Calculated properties

| crystal | space group | case | theory | result |
|---|---|---|---|---|
| Cu2MgSn | P63/mmc | spin-orbit: if heavy | Ziman's formula (on r2SCAN's electron-phonon coupling, with PBEsol's spin-orbit correction) | temperature coefficient of the phonon-limited resistivity at 300 K (r2SCAN, with any spin-orbit correction) 0.349 % per K |
| B4MoRu | Pmma | - | DFT-r2SCAN | D_calc 7.29 g cm⁻³; crystal binding energy relative to isolated atoms 6.49 eV/atom; DOS at E_F 0.168 per eV per atom |